When the band of the Hf-C stretch of CH3 bonded to Hf (mixed with the Hf-O stretch of O bonded to C and Hf; one mode per cell) at the reacting site after the step O-H* + Hf(MeCp)2Me(OMe) → O-Hf(MeCp)Me(OMe)* + MeCpH on hydroxylated (101) face of α-cristobalite SiO2 with 4.9 OH nm⁻² present as single silanols (in-plane cell area of 1.6 nm²) is calculated with r²SCAN+rVV10 (remark: the product may have lower forms), the mean length of the stretching bonds is 2.211 Å, the Cartesian force constant between the bond's two atoms (along the bond) is 10.2 eV/Å² and the share of the named motion in the band is 64 %.

When the band of the Ge-H stretch of GeH bonded to three Si (one mode per cell) at the reacting site before the step Cl* + H* → HCl(g) (at two neighbouring top atoms (Ge-Cl and Ge-H)) on H-terminated Si(111) (apart from the reaction site) (in-plane cell area of 1.2 nm²) is calculated with r²SCAN+rVV10, the mean length of the stretching bonds is 1.538 Å and the Cartesian force constant between the bond's two atoms (along the bond) is 15.1 eV/Å².